DFT results

With r²SCAN+U shifted to the HSE06 gap, we obtain for Sr2CeUO6 [P2_1/c, monoclinic] a long-wavelength refractive index of 1.92, a clamped-ion dielectric permittivity ε(∞) of 3.69, a real part of the complex refractive index at 589 nm of 1.95, a long-wavelength Δn of 0.019, a refractive-index anisotropy at 589 nm of 0.020 and an Abbe number (ν_d) of 39.